## AlSe₂ (space group P3̄m1, trigonal)
r2SCAN+rVV10 results
remark: doubtful: it includes the strain energy of another functional's geometry
total-energy difference E − E_P1: 112.5 meV atom⁻¹

## fluorite-type silicon dioxide (space group Fm3̄m, cubic)
DFT-LDA results
remark: doubtful: it includes the strain energy of another functional's geometry
total-energy difference E − E_P1: 1048 meV atom⁻¹